{"compound": "the aqueous cleavage of the In-P bond of In(OH)2(H2O)-PH2 (a cluster model of InP) by HF", "system": "4 further explicit waters, etchant at 1 mol/L, a path on which the metal first binds the new group", "method": "PBE0-D3(BJ)/SMD//B3LYP-D4", "remark": "this method missed its lab check; includes the metal's uptake of water; the metal may hold too few waters", "Gibbs energy of the product complex relative to the separated reactants (25 °C) [kJ/mol]": 12.4}
{"compound": "Pt", "space_group": "No. 225", "system": "brittle cleavage parallel to the (311) crystallographic plane, 2.79 Å × 9.24 Å simulation cell, separated along a stepped cut", "method": "r²SCAN", "remark": "not checked against measurements; a lower, probably false magnetic state was set aside", "relaxed work of separation (both faces together, for the lowest structure found in r2SCAN) [J/m²]": 3.90}
{"compound": "gas-phase insertion NbH3Cp2 + SiF2 → NbH2(SiHF2)Cp2", "method": "PBE0-D3(BJ)//ωB97X-D3(BJ)", "remark": "the same calculation in ωB97M-V missed its lab check on activation energies", "activation enthalpy at 298 K (from separated reactants, singlet path) [kJ/mol]": -23.9}
{"compound": "amorphous In-Ga-Zn oxide (In:Ga:Zn = 1:3:2)", "system": "O atom (bonded to 1 In and 2 Ga; to 2 In and 2 Ga without the defect; 2.58 Å from the defect) at an O vacancy (charge +2; the missing O was bonded to 1 In, 2 Ga and 1 Zn; nearest metals In at 2.0 Å, Ga at 2.3 Å, Zn at 2.4 Å, Ga at 2.4 Å and In at 2.7 Å)", "method": "LAK on r2SCAN geometries", "remark": "such values missed their lab check; a learned potential made the glass; includes a lasting rearrangement of the glass", "quadrupole coupling C_Q of ¹⁷O [MHz]": -3.38}
{"compound": "transition state of the gas-phase ligand exchange PtH2(MeCp)(CH3) + SiH4 → PtH3(MeCp) + SiH3CH3", "system": "singlet reaction channel", "method": "ωB97X-D3(BJ)", "Pt-C distance (breaking bond) [Å]": 2.29, "Pt-C Mayer bond order (breaking bond)": 0.39, "Si-H distance (breaking bond) [Å]": 2.07, "Si-H Mayer bond order (breaking bond)": 0.28, "Pt-H distance (forming bond) [Å]": 1.65, "Pt-H Mayer bond order (forming bond)": 0.61}
{"compound": "hydroxylated m-HfO2(-111) (2.3 terminal OH nm⁻², 2.3 bridging OH nm⁻²)", "system": "reaction O-H* + AlBr3 → O-AlBr2* + HBr (first ligand exchange), 1.31 nm² supercell", "method": "r2SCAN+rVV10", "remark": "not checked against measurements", "reaction energy (from the separated reactants to the separated products, at the best site found) [eV]": -2.19}
{"compound": "dissociation of adsorbed HCOOH into adsorbed HCO and adsorbed OH on Ru(0001) bearing 1.3 1,3-cyclohexadiene molecules per nm²", "system": "1.59 nm² cell, chd: 1,3-cyclohexadiene", "method": "r2SCAN+rVV10//rev-vdW-DF2", "remark": "the same calculation in rev-vdW-DF2 missed its lab check on clean surfaces' barriers; the search may have missed a lower arrangement of the layer; any barrier to entering the layer is left out", "energy of the transition state relative to the gas-phase reactant [eV]": -0.79}
{"compound": "gaseous FeF2", "system": "name: iron difluoride", "method": "G0W0@ωB97X-D3(BJ)//ωB97X-D3(BJ)", "remark": "not checked against measurements", "binding energy of occupied level 1 (counted from the highest, with levels of like energy grouped) [eV]": 10.7, "binding energy of occupied level 2 (counted from the highest, with levels of like energy grouped) [eV]": 12.5, "binding energy of occupied level 3 (counted from the highest, with levels of like energy grouped) [eV]": 12.8, "binding energy of occupied level 4 (counted from the highest, with levels of like energy grouped) [eV]": 13.5, "binding energy of occupied level 5 (counted from the highest, with levels of like energy grouped) [eV]": 14.1, "binding energy of occupied level 6 (counted from the highest, with levels of like energy grouped) [eV]": 14.5}
{"compound": "diamond cubic Si", "space_group": "Fd-3m", "system": "Te on Si's site next to Te on Si's site, in its lowest form at each charge", "method": "r²SCAN", "lowest principal value of the elastic dipole (positive if it expands the crystal) (charge +2, Fermi level at the valence band top) [eV]": 14.0, "middle principal value of the elastic dipole (positive if it expands the crystal) (charge +2, Fermi level at the valence band top) [eV]": 14.0, "highest principal value of the elastic dipole (positive if it expands the crystal) (charge +2, Fermi level at the valence band top) [eV]": 20.9}
{"compound": "the reaction CoCp(CO)2(g) + 6 H2O2(g) → Co(s) + 7 CO2(g) + 17/2 H2(g)", "method": "rev-vdW-DF2", "remark": "this method missed its lab check, putting depositions too far uphill", "electronic reaction energy [eV]": -16.51, "reaction free energy with each gas at 1 bar (200 °C) [eV]": -22.65, "reaction free energy with each gas at 1 bar (300 °C) [eV]": -23.60, "reaction free energy with each gas at 1 bar (400 °C) [eV]": -24.57}
{"compound": "reaction HCl* → Cl* + H* on Si/Ti-terminated C54-TiSi2(131) (axes a < b < c)", "method": "rev-vdW-DF2", "remark": "this method missed its lab check; no saddle, as the path falls straight to the products; a reactant or product has no intact minimum", "energy of the proposed path's top relative to the gas-phase reactant [eV]": -0.15}
{"compound": "AlSb (F-43m) with Cd on 1.56% of the Al sites (2.7×10²⁰ cm⁻³)", "system": "periodic array of neutral dopants, at the undoped r2SCAN+rVV10 lattice, no spin-orbit coupling", "method": "r²SCAN", "remark": "not checked against measurements", "shift of the valence band edge on doping (aligned at the host's cores) [eV]": 0.076, "spectral weight kept by the valence band edge [%]": 88, "share of the valence band edge on Cd [%]": 2.1, "shift of the conduction band edge on doping (aligned at the host's cores) [eV]": 0.023, "spectral weight kept by the conduction band edge [%]": 99, "share of the conduction band edge on Cd [%]": 0.4}
{"compound": "aqueous-phase H2SO4 attack cleaving the Ti–N linkage of the Ti(OH)3-NHTi(OH)3 cluster representing an oxidized titanium nitride surface", "system": "explicit solvation by 3 extra waters, 1 molar etchant in preassociated form, bond from metal to entering group formed first", "method": "LC-ωPBE-D3(BJ)/SMD//B3LYP-D4", "remark": "this method missed its lab check; the metal has fewer neighbors than in many solids, so may react far more easily than its film; the metal may hold too few waters; ωB97M-V's barriers on metals are below measured ones; forms with a further bridge, which can be much lower, were left out", "Gibbs energy barrier at 25 °C (largest rise from the reactants or any minimum reached first) [kJ/mol]": 36.8, "log10 of the Eyring rate per bond in s⁻¹ (25 °C, 1 mol/L of preassociated etchant)": 6.3}
{"compound": "cyclo[C(CH3)(SiH2)CHCHCHCH]* → (MeCp)* + SiH2* on the Si-terminated ZrSi2(021) surface (axes c < a < b)", "method": "RPBE//rev-vdW-DF2", "remark": "not checked against measurements", "reaction energy (each species adsorbed separately) [eV]": -0.52}
{"compound": "Ge(100)-(2×1), with one SH and one H on each dimer, and every SH on the same side of the row", "system": "band of the S-H stretch of SH bonded to Ge (mixed with the S-H stretch of weakly hydrogen-bonded SH bonded to Ge; 2 modes per cell) at the reacting site before the step S-H* + Hf(NMe2)4 → S-Hf(NMe2)3* + HNMe2, 1.3 nm² cell", "method": "r2SCAN+rVV10", "remark": "not checked against measurements", "infrared intensity (per cell, field normal to the surface) [km/mol]": 0.0}
{"compound": "pristine Mo(110)", "system": "band of the rock of CH3 bonded to Al (the lower in wavenumber of 2 such; one mode per cell) at the reacting site after the step AlMe3 → AlMe2* + Me*, cell area 1.1 nm²", "method": "PBEsol", "remark": "such values missed their lab check in r2SCAN+rVV10; the product may have lower forms", "harmonic wavenumber [cm-1]": 590}